DFT results

rock-salt InAs (No. 225) | revPBE | density of states within about 0.2 eV of the Fermi level: 0.640 states/eV per atom | mean Fermi velocity: 7.597 10⁵ m/s | shear modulus (Hill average): 24.42 GPa | Young's modulus (Hill average): 64.23 GPa | energy relative to the zinc blende structure: 222.0 meV/atom | Poisson's ratio (Hill average): 0.315; vs lab value: InAs (F-43m): shear modulus = 28 GPa, Young's modulus = 74 GPa, Poisson's ratio = 0.28 (polycrystal)
GaYN2 (P4/mmm) | PBE+SOC (remark: doubtful: the average over energy may be far from the value at the Fermi level itself, and can even change the other way) | density of states within about 0.2 eV of the Fermi level: 0.143 states/eV per atom